crystal & space group & system & functional & cell spin magnetic moment [Bohr magnetons] & maximum local spin moment [Bohr magnetons] \\
\hline
cubic CaF2 & Fm-3m, No. 225 & Ta_Ca, 1/8 substitution & DFT (PBEsol) & 1.074 & 0.645 \\
Cd6S5Se & P1 & As substituting for S (site 2 of 3), 1 in 15 & EV93 & 0.998 & 0.282 \\